DFT results

At the PBE+D3 level, α-MgH2(100) (P4_2/mnm) (13.5 Å film) shows an IP of 6.1 eV.

According to LDA, In5NAs4 (R3m) has a calculated energy gap of 0.0 eV.